| Formula | Space group | System | Theory | Remark | Result |
|---|---|---|---|---|---|
| PdAuSb2 (palladium gold antimonide) | #164 | (10-10) surface plane, 14.7 Å film | hybrid DFT (HSE06) | doubtful: it includes the strain energy of another functional's geometry | specific surface energy 0.54 J/m2 |
| YLi2O6I | #148 | - | DFT (r2SCAN) | - | a-axis length 5.138 Å; c-axis lattice parameter 15.16 Å |
| ordered Mg0.5Cd0.5Te0.25S0.75 | #8 | - | DFT (r2SCAN) | - | me* 0.21 m₀ |
| KCr4O8 | I4/m | Fe substituting for Cr, 25% Fe | hybrid DFT (HSE06) | - | N(E) within ~0.4 eV of EF 0.004 states/eV per atom |
| Ca-Zn-Ga compound Ca2ZnGa6 | #12 | (110) surface plane, 20.1 Å film | WC | - | N(E) within ~0.2 eV of EF 0.349 states/eV per atom |
| K3ZnF6 (potassium zinc fluoride) | #2 | O at the F position (site 1 of 3), 1 in 18 | DFT (r2SCAN) | - | substitution energy E_sub 2.23 eV |
| AgSO4 | P-1 | - | DFT (r2SCAN) | - | a-axis length 4.713 Å; unit-cell edge length b 4.761 Å; c-axis lattice parameter 8.213 Å |
| LaVO3 | - | (100) film, about 8 Å thick, with S for the outermost O | HSEsol | - | calculated band-gap energy 1.93 eV |
| HfZr3Ir4Sb4 | P-42m | - | hybrid DFT (HSE06) | - | formation energy from the elements -0.89 eV atom⁻¹ |
| Ti5VN3 (titanium vanadium nitride) | #65 | C at the N position (site 4 of 4), 1 in 12 | DFT (PBEsol) | - | substitution energy E_sub 2.20 eV |
| Ag2Cu4BiAsSe8 | Amm2 | - | PET-OMat-S (machine-learned potential) | - | formation energy from the elements -0.13 eV atom⁻¹ |
| ordered NiGe0.5Si0.5 | #11 | (001) surface plane, 5.7 Å film | DFT (PBEsol) | - | N(E) within ~0.2 eV of EF 0.558 states/eV per atom |
| Pt-In compound Pt2In3 | #164 | Pd at the In position (6-fold site), 1 in 18 | DFT (r2SCAN) | - | N(E) within ~0.4 eV of EF 0.274 states/eV per atom |
| W3NbSe4Te4 | #6 | neutral missing Te atom (site 2 of 4), 24-atom cell | DFT (r2SCAN) | - | N(E) within ~0.4 eV of EF 0.400 states/eV per atom |
| Y-Sc-Au-Ag compound YScAuAg | - | film, in (110) orientation,, about 10 Å thick, with Cu for the outermost Ag | DFT (PBEsol) | - | mean nearest-neighbour distance 2.771 Å; geometric thickness (center to center of the outermost atoms) 7.468 Å; nearest-neighbour distance from a substitution site to the rest of the slab 2.637 Å |
| Cs2SnHg2Te4 (cesium tin mercury telluride) | #12 | (010) surface plane, 9.4 Å film | hybrid DFT (HSE06) | - | calculated direct band gap 1.348 eV |